DFT-HSE06 gives a Na atom occupying a Ga lattice site in Al<sub>3</sub>GaP<sub>4</sub> in #215 (an ordered alloy) a distance from the Na atom to its nearest neighbour, P (charge +1) of 2.70 Å, a displacement of the Na atom from the lattice site (charge +1) of 0.10 Å, a distance from the Na atom to its nearest neighbour, P (charge 0) of 2.62 Å, a displacement of the Na atom from the lattice site (charge 0) of 0.23 Å, a distance from the Na atom to its nearest neighbour, P (charge -1) of 2.59 Å and a displacement of the Na atom from the lattice site (charge -1) of 0.18 Å.
DD-RSH-CAM gives a Na atom occupying an In lattice site in Al<sub>3</sub>InP<sub>4</sub> in #215 (an ordered alloy) a distance from the Na atom to its nearest neighbour, P (charge +1) of 2.69 Å, a displacement of the Na atom from the lattice site (charge +1) of 0.08 Å, a distance from the Na atom to its nearest neighbour, P (charge 0) of 2.61 Å, a displacement of the Na atom from the lattice site (charge 0) of 0.21 Å, a distance from the Na atom to its nearest neighbour, P (charge -1) of 2.59 Å and a displacement of the Na atom from the lattice site (charge -1) of 0.17 Å.